Computed values

ScAlN2 (010) surface in Pna2_1, No. 33, t_film = 6.8 Å
functional: PBEsol
ionization potential: 4.48 eV

ferroelectric orthorhombic ZrO2 (100) surface, t_film = 7.9 Å
functional: PBE
ionization potential: 7.15 eV

quartz (SiO2) in P3_121, No. 152, (0001) face, t_film = 9.1 Å
functional: revTPSS
ionization potential: 8.40 eV
measured: SiO2 (amorphous): ionisation energy 9.4 eV

InGaSe2 in P63mc, sheet, 3 layers
functional: SCAN
remark: doubtful
ionization potential: 5.30 eV

wurtzite GaP (10-10) surface in P6_3mc, No. 186, t_film = 13.4 Å
functional: revPBE+D3
ionization potential: 5.13 eV
measured: GaP (F-43m): ionisation energy 6.01 eV

Bi3SbS6, two-dimensional structure
functional: r2SCAN+D4
remark: doubtful
ionization potential: 5.64 eV

AlTaO4 (010) surface in C2/c, No. 15, t_film = 5.0 Å
functional: HSE06@PBE
ionization potential: 7.99 eV

NbN in I41md, (110) surface, 7.1 Å film
functional: SCAN
ionization potential: 2.79 eV